Calculated properties

intermetallic LaAuZn (Pnma) was studied in r²SCAN, where its theoretical band gap equals 0.00 eV.

Within HSE06+D3, Li₄NbSe₂Br₃ (P-6m2) is found to have a theoretical least direct gap of 1.43 eV, a density of 4.92 g/cm³ and an energy above competing phases of 35 meV/atom.

Within PBE, brucite-type ferrous hydroxide is found to have a net magnetic moment of 0.00 μB per atom.

Li₂MgCl₄ (lithium magnesium chloride) (I-4) was studied in PBE, where its volume equals 25.0 Å³ per atom.